Computed values

We ran LDA on a nanosheet of MoSSe (space group P63mc, #186) (layer count 3) (remark: doubtful) and found that its ionization potential (IP) is 3.81 eV.